[r²SCAN with the coupling to phonons] monoclinic Ca2Au7Al3 [P2/m, no. 10]: Sommerfeld constant γ from r2SCAN = 19.24 mJ/(mol K²)
[r²SCAN with the coupling to phonons] Zr6C5 [C2/m]: Sommerfeld constant γ from r2SCAN = 7.75 mJ/(mol K²)